## Ge(100)-(2×1):Cl with one Cl per dimer Ge atom, one impact of a neutral 25 eV Ar atom, incident along the normal, on a line that passes 0.71 Å from Ge 2.6 Å below the top and 1.29 Å from Ge 4.0 Å below the top, slab at 0 K, at the moment of the greatest force on the projectile
RPBE on r2SCAN geometries results
remark: not checked against measurements; one trajectory, not a mean
potential energy (relative to the slab at rest and the projectile far away): 18.32 eV

## rearranged form of amorphous Si3N4 with NH2 and NH, one impact of a neutral 35 eV Ar atom, incident along the normal, on a line that passes 1.12 Å from N 4.2 Å below the top and 0.41 Å from Si 5.2 Å below the top, slab at 0 K
r2SCAN molecular dynamics results
remark: one trajectory, not a mean; a learned potential made the glass
greatest recoil energy of any of the slab's H atoms: 0.53 eV

## wurtzite indium mononitride, potassium incorporated on the indium sublattice
r²SCAN results
remark: the spin is unsure; a lower state may be missing
unpaired electrons (charge +3): 1

## gas-phase ion-pair formation e⁻ + Fe(acac) → Fe⁺ + acac⁻ + e⁻, acac: acetylacetonato
CCSD(T)//ωB97X-D3(BJ) results
remark: not checked against measurements; a ground state's spin is unsure
thermochemical threshold energy at 0 K: 8.69 eV

## bare tetragonal SrTiO3(001), TiO2-ended, ordered monolayer of the thiol C12H26S (R-SH → RS* + H*, R = dodecyl, H* on a surface anion), 3.3 molecules per nm², 1 per cell
optB88-vdW on rev-vdW-DF2 geometries results
remark: this kind of calculation missed its lab check; such changes were mostly too negative
change in work function on coating (the step in the vacuum level, with no band bending): 0.21 eV

## rhombohedral yttrium oxide fluoride, phosphorus incorporated on the oxygen sublattice, with the pure elements as reservoirs
HSE06 results
remark: an unsure finite-size correction; not checked against measurements
formation energy with Fermi level at valence band top (charge +7): -12.30 eV

## AlN (aluminium nitride) [P6_3mc], P replacing N at a mixed edge–screw threading dislocation with an a+c Burgers vector, Burgers vector 1/3⟨11-23⟩, line along [0001], glide plane (1-100), lowest core structure found, one defect per 10.0 Å of line
r²SCAN results
remark: not checked against measurements
transition level above the bulk valence band (+2/0, at the core): 1.96 eV
transition level above the bulk valence band (0/-1, at the core): 2.61 eV
transition level above the bulk valence band (-1/-2, at the core): 2.91 eV
transition level above the bulk valence band (+1/0, in the bulk): 0.46 eV

## a free-standing (-101) film of 8 cation layers cut from monoclinic (P21/c) ZrO2, with 4 H2O taken up on each face per 35 Å² cell
one-shot HSE06 on r2SCAN+rVV10 orbitals and geometries results
remark: this method missed its lab check; some molecules are loosely bound and turn easily; sensitive to the arrangement of H; the k-mesh can miss a band edge
ionisation energy (from the bulk band edge, mean of both faces): 7.74 eV

## the gas-phase dissociative electron attachment e⁻ + SbCl2(OSiMe3) → SbCl2 + OSiMe3⁻
ωB97M-V//ωB97X-D3(BJ) results
remark: not checked against measurements
thermochemical threshold energy at 0 K: 0.94 eV

## zinc-blende SiGe [F-43m], palladium incorporated on the silicon sublattice, an ordered alloy, charge -1, spin 1/2, about C1 symmetry, nucleus: Si with 4 Ge at 2.40 to 2.41 Å, 3.79 Å from the atom with the most spin
HSE06 results
remark: not the lowest state that a search found; the ground state is unsure; sensitive to the k-mesh; rough, as it's sensitive to the k-mesh; the isotropic part lacks core polarization
isotropic ²⁹Si hyperfine coupling a: -37.2 MHz
axial ²⁹Si hyperfine coupling b (A∥ = a + 2b): -4.35 MHz

## reaction Ni(dmap)2* + H* → Ni(dmap)* + Hdmap* on Ni/Si-terminated NiSi(111), Hdmap: 1-dimethylamino-2-propanol, dmap: 1-dimethylamino-2-propoxide
harmonic transition-state theory on optB88-vdW//rev-vdW-DF2 results
remark: the same calculation in rev-vdW-DF2 missed its lab check on barriers; the saddle is only one stage's, and another may be higher; the barrier may be far too high, as the path may not begin at the reactant's lowest pose; DFT didn't follow the whole path
log10 of the forward rate constant in s⁻¹ (200 °C, per site at unit coverages): -21.2
log10 of the forward rate constant in s⁻¹ (300 °C, per site at unit coverages): -15.4
log10 of the forward rate constant in s⁻¹ (400 °C, per site at unit coverages): -11.2

## free-standing (-111) slab of monoclinic (P21/c) HfO2 with 6 cation layers, with 2 H2O taken up on each face, doped with 1 La for Hf and 1 interstitial H per 44 Å² cell, dopants in the middle layers
PBEsol on r2SCAN+rVV10 geometries results
remark: not checked against measurements; sensitive to the arrangement of H
magnitude of the change on doping in the vacuum-level step: 0.61 eV